crystal, space group, system, method, remark, ΔE_f [eV/atom]
K2PbZnAs2, P-6m2, -, PBE+D3, -, -0.21
HfWC2, P4/mmm, -, PET-MAD-S 1.6 (machine-learned potential), -, -0.46
Pb2TiSnO6, I4mm, -, PBEsol, -, -1.94
SiSn, I-4m2, -, vdW-DF-cx, doubtful: it includes the strain energy of another functional's geometry, 0.29
ScGe2SbTe5, P3m1, -, rVV10, -, -0.40
Pb2Ge2Se3Te3, Cm, -, SCAN, doubtful: it includes the strain energy of another functional's geometry, -0.12
Mg2GeO2S2, Cm, -, MACE-MPA-0 (machine-learned potential), -, -1.56
tetragonal SrSnO3, I4/mcm, -, r2SCAN, doubtful: it includes the strain energy of another functional's geometry, -2.50
HgB2CGe, Pmn21, -, PET-OMat-S (machine-learned potential), -, 0.52
K6CdCl8, Fm-3m, -, PBEsol, doubtful: it includes the strain energy of another functional's geometry, -1.82
LaScHf2O7, Immm, C2 order with 67% unlike pairs, PBEsol, "doubtful: the cells may differ in a second way, such as a distortion that only some of them made, so their differences needn't come from the stated change", -3.60
RuCoPdSi6, Imm2, -, PBEsol, -, -0.40
BiSbSe4, P-6m2, -, PET-MAD-S 1.6 (machine-learned potential), -, -0.01
FeCo2Pt, Cm, -, SevenNet-l3i5 (machine-learned potential), -, -0.08
SnZnS2, R-3m, -, rev-vdW-DF2, -, -0.58
InAlSb2, R3m, -, LDA, -, -0.12